First-principles data

At the PBEsol on HSE06 geometries level, Sr on the Zr site paired with Ge on the Zr site in baddeleyite (zirconium oxide) (charge -1, spin 1/2, about C1 symmetry, nucleus: Zr with 7 O at 2.00 to 2.36 Å, 2.15 Å from the atom with the most spin) (remark: this charge is never the stable one; the isotropic part is numerically unsure by about 3 MHz; the isotropic part lacks core polarization) shows an isotropic ⁹¹Zr hyperfine coupling a of 9.00 MHz.